We ran DFT-r2SCAN on the (110) Y8Zn2In surface (space group C2/m) (14.4 Å film) and found that its average nearest-neighbour interatomic distance is 3.009 Å, its film thickness (nucleus to nucleus) is 14.01 Å and its minimum distance between any two atoms is 2.816 Å.
When the (010) Zr8CN2 surface (space group C2/m) (7.7 Å film) is calculated with DFT-r2SCAN, the average nearest-neighbour interatomic distance is 2.168 Å, the film thickness (nucleus to nucleus) is 7.132 Å and the minimum distance between any two atoms is 2.129 Å.
We ran DFT-r2SCAN on the (101) surface of IrIn2 (space group I4/mcm) (10.7 Å film) and found that its average nearest-neighbour interatomic distance is 2.679 Å, its film thickness (nucleus to nucleus) is 9.559 Å and its minimum distance between any two atoms is 2.630 Å.
When the (11-20) ScSnO2 surface (space group R-3m) (6.4 Å film) is calculated with DFT-r2SCAN, the average nearest-neighbour interatomic distance is 2.064 Å, the film thickness (nucleus to nucleus) is 5.020 Å and the minimum distance between any two atoms is 1.972 Å.
We ran DFT-r2SCAN on the (010) surface of Rh6CuAl5 (space group Cmmm) (6.3 Å film) and found that its average nearest-neighbour interatomic distance is 2.532 Å, its film thickness (nucleus to nucleus) is 4.295 Å and its minimum distance between any two atoms is 2.517 Å.
We ran DFT-r2SCAN on the (100) MgLaPdSi2 surface (space group I-4m2) (6.3 Å film) and found that its average nearest-neighbour interatomic distance is 2.589 Å, its film thickness (nucleus to nucleus) is 4.535 Å and its minimum distance between any two atoms is 2.344 Å.
We ran DFT-r2SCAN on the (10-10) Y3NiGa3Si2 surface (space group P-62m) (5.9 Å film) and found that its average nearest-neighbour interatomic distance is 2.638 Å, its film thickness (nucleus to nucleus) is 4.693 Å and its minimum distance between any two atoms is 2.573 Å.
When the (110) CaScHf2N4 surface (space group Imma) (4.6 Å film) is calculated with DFT-r2SCAN, the average nearest-neighbour interatomic distance is 2.122 Å, the film thickness (nucleus to nucleus) is 2.881 Å and the minimum distance between any two atoms is 2.038 Å.
When the (010) InAl2NAs2 surface (space group Cm) (5.6 Å film) is calculated with DFT-r2SCAN, the average nearest-neighbour interatomic distance is 2.107 Å, the film thickness (nucleus to nucleus) is 4.667 Å and the minimum distance between any two atoms is 1.794 Å.
We ran DFT-r2SCAN on the (11-20) YSc2Pd4Zn surface (space group R-3m) (9.1 Å film) and found that its average nearest-neighbour interatomic distance is 2.702 Å, its film thickness (nucleus to nucleus) is 7.386 Å and its minimum distance between any two atoms is 2.633 Å.
We ran DFT-r2SCAN on the (11-20) surface of Sr2MgZn (space group R3m) (7.1 Å film) and found that its average nearest-neighbour interatomic distance is 3.036 Å, its film thickness (nucleus to nucleus) is 5.057 Å and its minimum distance between any two atoms is 2.636 Å.
We ran DFT-HSE06 on the (11-20) surface of NaO (space group P63/mmc) (5.5 Å film) and found that its average nearest-neighbour interatomic distance is 1.874 Å, its film thickness (nucleus to nucleus) is 3.841 Å and its minimum distance between any two atoms is 1.502 Å.
When a film, in (100) orientation, of Ni2Si (about 8 Å thick, with Co for the outermost Ni) is calculated with DFT-PBEsol, the average nearest-neighbour interatomic distance is 2.243 Å, the thickness between the outermost atoms is 6.927 Å and the substituent–host nearest-neighbor distance in the film is 2.266 Å.
When the (100) Ti2Al5 surface (space group C2/m) (11.3 Å film) is calculated with DFT-r2SCAN, the average nearest-neighbour interatomic distance is 2.693 Å, the film thickness (nucleus to nucleus) is 9.327 Å and the minimum distance between any two atoms is 2.653 Å.
We ran DFT-HSE06 on the (100) Ba2MgBi2 surface (space group Cmc21) (9.9 Å film) and found that its average nearest-neighbour interatomic distance is 3.118 Å, its film thickness (nucleus to nucleus) is 7.941 Å and its minimum distance between any two atoms is 2.860 Å.
We ran DFT-r2SCAN on the (001) Ti2Sn surface (space group Pnma) (4.3 Å film) and found that its average nearest-neighbour interatomic distance is 2.770 Å, its film thickness (nucleus to nucleus) is 3.033 Å and its minimum distance between any two atoms is 2.709 Å.
We ran DFT-r2SCAN on the (10-10) TiNb2Mo4Al surface (space group R-3m) (6.5 Å film) and found that its average nearest-neighbour interatomic distance is 2.595 Å, its film thickness (nucleus to nucleus) is 5.249 Å and its minimum distance between any two atoms is 2.449 Å.
When the (101) surface of Ti5AlPb2 (space group I4/mcm) (11.6 Å film) is calculated with DFT-r2SCAN, the average nearest-neighbour interatomic distance is 2.728 Å, the film thickness (nucleus to nucleus) is 10.37 Å and the minimum distance between any two atoms is 2.598 Å.
We ran DFT-PBEsol on a film, in (100) orientation, of SrCa2Zn2 (about 9 Å thick (on the ordered crystal's own axes), with Mg for the outermost Ca) and found that its average nearest-neighbour interatomic distance is 2.829 Å, its thickness between the outermost atoms is 7.129 Å and its substituent–host nearest-neighbor distance in the film is 2.738 Å.
When a (11-20) film of KZnP (about 8 Å thick, with Cs for the outermost K) is calculated with DFT-PBEsol, the average nearest-neighbour interatomic distance is 2.566 Å, the thickness between the outermost atoms is 7.547 Å and the substituent–host nearest-neighbor distance in the film is 3.448 Å.
When the (110) Ti4Ag3 surface (space group I4/mmm) (6.1 Å film) is calculated with DFT-r2SCAN, the average nearest-neighbour interatomic distance is 2.784 Å, the film thickness (nucleus to nucleus) is 4.139 Å and the minimum distance between any two atoms is 2.725 Å.
When the (10-10) YRhIn surface (space group P-62m) (19.2 Å film) is calculated with DFT-r2SCAN, the average nearest-neighbour interatomic distance is 2.813 Å, the film thickness (nucleus to nucleus) is 17.71 Å and the minimum distance between any two atoms is 2.722 Å.
When the (110) MgYCu2 surface (space group Fm-3m) (4.6 Å film) is calculated with DFT-r2SCAN, the average nearest-neighbour interatomic distance is 2.660 Å, the film thickness (nucleus to nucleus) is 2.751 Å and the minimum distance between any two atoms is 2.649 Å.
When the (110) Mg3Au2In surface (space group Pmc21) (7.9 Å film) is calculated with DFT-r2SCAN, the average nearest-neighbour interatomic distance is 2.702 Å, the film thickness (nucleus to nucleus) is 6.353 Å and the minimum distance between any two atoms is 2.607 Å.
When the (110) TaCuZn2 surface (space group P4mm) (5.9 Å film) is calculated with DFT-r2SCAN, the average nearest-neighbour interatomic distance is 2.566 Å, the film thickness (nucleus to nucleus) is 4.274 Å and the minimum distance between any two atoms is 2.481 Å.
When the (110) Ti3PN surface (space group Cmcm) (6.0 Å film) is calculated with DFT-r2SCAN, the average nearest-neighbour interatomic distance is 2.082 Å, the film thickness (nucleus to nucleus) is 5.069 Å and the minimum distance between any two atoms is 1.946 Å.
We ran DFT-r2SCAN on the (001) TaNiGe surface (space group Pnma) (14.2 Å film) and found that its average nearest-neighbour interatomic distance is 2.450 Å, its film thickness (nucleus to nucleus) is 13.14 Å and its minimum distance between any two atoms is 2.332 Å.
We ran DFT-PBEsol on a film, in (001) orientation, of LaSn (about 13 Å thick, with Ba for the outermost La) and found that its average nearest-neighbour interatomic distance is 3.130 Å, its thickness between the outermost atoms is 11.84 Å and its substituent–host nearest-neighbor distance in the film is 3.463 Å.
We ran DFT-HSE06 on the (100) Al6PAs5 surface (space group C2) (17.9 Å film) and found that its average nearest-neighbour interatomic distance is 2.415 Å, its film thickness (nucleus to nucleus) is 16.41 Å and its minimum distance between any two atoms is 2.344 Å.
When the (110) Ca5ZnIn4 surface (space group P4/mmm) (8.0 Å film) is calculated with DFT-r2SCAN (remark: doubtful: the cells may differ in a second way, such as a distortion that only some of them made, so their differences needn't come from the stated change), the average nearest-neighbour interatomic distance is 3.243 Å and the film thickness (nucleus to nucleus) is 5.668 Å.
When the (110) Zr3Ga7 surface (space group C2/m) (7.7 Å film) is calculated with DFT-r2SCAN, the average nearest-neighbour interatomic distance is 2.693 Å, the film thickness (nucleus to nucleus) is 6.769 Å and the minimum distance between any two atoms is 2.451 Å.
When the (11-20) ordered Ga0.2Al0.8P0.4As0.6 surface (space group R3m) (5.9 Å film) is calculated with DFT-HSE06, the average nearest-neighbour interatomic distance is 2.388 Å, the film thickness (nucleus to nucleus) is 4.499 Å and the minimum distance between any two atoms is 2.316 Å.